With r²SCAN+rVV10, we obtain for TaF5 [C2/m, No. 12] a cohesive energy with spin-orbit coupling of 5.54 eV/atom. With r²SCAN, we obtain for NaOsF8 [P4/nmm, No. 129] a cohesive energy with spin-orbit coupling of 3.58 eV/atom. Calculations on Rb2OsOCl5 [I4mm, No. 107] with r²SCAN+rVV10 yield a cohesive energy with spin-orbit coupling of 3.63 eV/atom. Calculations on HfOSCl6 [P2_1/c, No. 14] with r²SCAN+rVV10 yield a cohesive energy with spin-orbit coupling of 3.74 eV/atom. Calculations on XeNO3F [P2_1/c, No. 14] with r²SCAN+rVV10 yield a cohesive energy with spin-orbit coupling of 2.60 eV/atom. Calculations on Ti2CrPt [Fm-3m, No. 225] with r²SCAN yield a cohesive energy with spin-orbit coupling of 5.00 eV/atom. Calculations on Ca2MgWO6 [I4/m] with r²SCAN yield a cohesive energy with spin-orbit coupling of 6.03 eV/atom. With r²SCAN, we obtain for YTi4Ir5 [P4/mmm, No. 123] a cohesive energy with spin-orbit coupling of 6.36 eV/atom. Calculations on Li3Y3HfS8 [R-3m, No. 166] with r²SCAN yield a cohesive energy with spin-orbit coupling of 5.16 eV/atom. Calculations on Li4PtHfO6 [C2, No. 5] with r²SCAN yield a cohesive energy with spin-orbit coupling of 5.11 eV/atom. Calculations on LiVOsSi [F-43m] with r²SCAN yield a cohesive energy with spin-orbit coupling of 5.18 eV/atom. Calculations on C16H32N8O4PtS4 [P-1, No. 2] with r²SCAN+rVV10 yield a cohesive energy with spin-orbit coupling of 4.34 eV/atom. Calculations on ScTaP2 [R3m, No. 160] with r²SCAN yield a cohesive energy with spin-orbit coupling of 5.84 eV/atom. With r²SCAN+rVV10, we obtain for Pt(NH3)2(NO2)2 [C2/m, No. 12] a cohesive energy with spin-orbit coupling of 3.79 eV/atom. Calculations on CaHf7O15 [P1] with r²SCAN yield a cohesive energy with spin-orbit coupling of 7.48 eV/atom. Calculations on KNaOsF6 [P312, No. 149] with r²SCAN yield a cohesive energy with spin-orbit coupling of 4.14 eV/atom.